DFT results

1T-PtSe2 (space group P-3m1) (+1.5% shear deformation between [11-20] and [0001]) was studied in r2SCAN+D3(BJ), where its lowest ω_opt(Γ) (< 0 if imaginary) equals 176.5 cm-1.
Within MACE-MPA-0 (machine-learned potential), In2Ga3AsBi4 (space group R3m) (fixed In2Al3AsBi4 cell) is found to have a lowest ω_opt(Γ) (< 0 if imaginary) of 19.45 cm-1.
Within r2SCAN, MgCdS2 (space group R3m) is found to have a lowest ω_opt(Γ) (< 0 if imaginary) of 62.56 cm-1, a direction-averaged lattice contribution to the thermal conductivity at room temperature of 12.99 W m⁻¹ K⁻¹, a κL (⊥ c, 300 K) of 14.93 W m⁻¹ K⁻¹ and a mean κ_lat of the monoisotopic crystal at room temperature of 13.51 W m⁻¹ K⁻¹.
Within BEEF-vdW, Bi2O2S (space group Pnnm) is found to have a lowest ω_opt(Γ) (< 0 if imaginary) of 21.60 cm-1.
Within CHGNet 0.3.0 (machine-learned potential), Co2HfSi2 (space group I4/mmm) (+0.75% biaxial strain in the (100) plane) is found to have a lowest ω_opt(Γ) (< 0 if imaginary) of 67.12 cm-1.
Within r2SCAN, Fe2Ni2Ga (space group R-3m) (fixed Fe2Ni2Al cell) is found to have a lowest ω_opt(Γ) (< 0 if imaginary) of 178.1 cm-1.
HfTaMo2 (space group P4/mmm) was studied in PBEsol, where its lowest ω_opt(Γ) (< 0 if imaginary) equals 92.40 cm-1, its 300 K lattice-scattering resistivity in the basal plane equals 12.88 μΩ·cm, its c-axis electron-phonon resistivity at room temperature equals 13.40 μΩ·cm, its λ equals 0.746 and its 300 K electron mean free path equals 4.812 nm.
Rb2Pt (space group Fm-3m) was studied in r2SCAN, where its lowest ω_opt(Γ) (< 0 if imaginary) equals 68.92 cm-1, its direction-averaged lattice contribution to the thermal conductivity at room temperature equals 1.467 W m⁻¹ K⁻¹ and its mean κ_lat of the monoisotopic crystal at room temperature equals 1.471 W m⁻¹ K⁻¹.
ZrW2S5Se (space group Cm) (+1.5% biaxial strain in the (001) plane) was studied in r2SCAN+rVV10, where its lowest ω_opt(Γ) (< 0 if imaginary) equals 58.22 cm-1.
Within PET-OMat-S+D3(BJ) (machine-learned potential), InGa5AlSb7 (space group R3m) is found to have a lowest ω_opt(Γ) (< 0 if imaginary) of 23.48 cm-1.
NbN (space group Pm-3m) (fixed NbO cell) was studied in HSE06, where its lowest ω_opt(Γ) (< 0 if imaginary) equals 170.5 cm-1.
ZnCo3Al2 (space group P4/mmm) was studied in PET-OMat-S (machine-learned potential), where its lowest ω_opt(Γ) (< 0 if imaginary) equals 153.4 cm-1.
Within HSE06, Sr2PtZn3 (space group R-3m) is found to have a lowest ω_opt(Γ) (< 0 if imaginary) of 45.19 cm-1.
Within optB88-vdW, NiTe2 (space group Pnnm) is found to have a lowest ω_opt(Γ) (< 0 if imaginary) of 60.49 cm-1.
Within MACE-MPA-0 (machine-learned potential), TaMnIrNi (space group Pmmm) is found to have a lowest ω_opt(Γ) (< 0 if imaginary) of 106.9 cm-1.
Within r2SCAN+D3(BJ), 2H-WS2 (space group P63/mmc) (+6.75% shear strain between [0001] and [1-100]) is found to have a lowest ω_opt(Γ) (< 0 if imaginary) of 17.22 cm-1.
LiSb3O4Cl2 (space group Amm2) (+1% biaxial strain in the (100) plane) was studied in HSE06, where its lowest ω_opt(Γ) (< 0 if imaginary) equals 68.16 cm-1.
Within HSE06, Cd2Au3Si (space group R-3m) (fixed Cd2Ni3Si cell) is found to have a lowest ω_opt(Γ) (< 0 if imaginary) of -77.40 cm-1.
Within LDA, NaCaP (space group F-43m) is found to have a lowest ω_opt(Γ) (< 0 if imaginary) of 205.4 cm-1.
GaAl3Sb3As (space group Pm) was studied in LDA, where its lowest ω_opt(Γ) (< 0 if imaginary) equals 45.37 cm-1.
Ta4FeCo (space group I422) was studied in HSE06, where its lowest ω_opt(Γ) (< 0 if imaginary) equals -139.8 cm-1.
Ti3RuCd2 (space group P4/mmm) was studied in PBEsol, where its lowest ω_opt(Γ) (< 0 if imaginary) equals 78.96 cm-1.
AgBi3O6 (space group P2/m) (fixed CuBi3O6 cell) was studied in r2SCAN, where its lowest ω_opt(Γ) (< 0 if imaginary) equals 48.77 cm-1.
Within PET-OMat-S+D3(BJ) (machine-learned potential), GaSbSe4 (space group P-42c) is found to have a lowest ω_opt(Γ) (< 0 if imaginary) of 38.06 cm-1.